DFT results

O3 Sn1 Zr1 (Pm$\bar{3}$m) was studied in MACE-MPA-0 (machine-learned potential), where its formation energy equals -2.41 eV per atom.
Within PET-MAD-S 1.6 (machine-learned potential), In1 N2 Sc1 (R$\bar{3}$m) is found to have a formation energy of -1.08 eV per atom.
Br3 Ca2 P1 Sn1 (P4/mmm) was studied in DFT (PBEsol), where its formation energy equals -1.42 eV per atom.
Within SevenNet-l3i5 (machine-learned potential), B3 Ga1 P2 Sb2 (R3m) is found to have a formation energy of 0.08 eV per atom.
Within DFT-LDA, Al1 Au4 Ga7 (Amm2) (remark: doubtful: it includes the strain energy of another functional's geometry) is found to have a formation energy of -0.27 eV per atom.
Within DFT (PBE), Co1 Cu1 (Cmmm) is found to have a formation energy of 0.19 eV per atom.
Within r2SCAN+rVV10, F6 K2 Mg1 Sn1 (C2/m) is found to have a formation energy of -3.02 eV per atom.
Within DFT-LDA, O1 Sr1 (P6$_{3}$/mmc) (initial space group P63/mmc) is found to have a formation energy of -3.03 eV per atom. Experiment gives O1 Sr1 (NaCl type, Fm-3m) a formation enthalpy of -592 kJ/mol (298 K).
K14 Mn2 O9 (P$\bar{3}$) was studied in PBE+U, where its formation energy equals -1.40 eV per atom.
Within revPBE, c-In$_{2}$O$_{3}$ is found to have a formation energy of -1.43 eV per atom. When it is measured, the formation enthalpy is -930.9 kJ/mol (298 K).
Within WC, Cd1 Cu1 Ga1 O3 (P3m1) (remark: doubtful: it includes the strain energy of another functional's geometry) is found to have a formation energy of -1.02 eV per atom.
CaPbZr2O6 (P4/mmm) was studied in DFT (PBE), where its formation energy equals -2.77 eV per atom.
Cs2AuInI6 (P4/mmm) was studied in DFT (PBE) (remark: doubtful: it includes the strain energy of another functional's geometry), where its formation energy equals -0.96 eV per atom.
Within DFT (PBE), Al1 As1 P1 Tl1 (P3m1) is found to have a formation energy of -0.14 eV per atom.
Within r2SCAN+D3(BJ), Cs2 F6 Sn1 (Fm$\bar{3}$m) is found to have a formation energy of -3.03 eV per atom.
Within DFT (PBE), Ta2NbPO10 (Pm) is found to have a formation energy of -2.44 eV per atom.